1. monoclinic Ga2O3, (100) facet, 17.9 Å film: PBE (remark: doubtful: it includes the strain energy of another functional's geometry) γ_surf 0.43 J m-2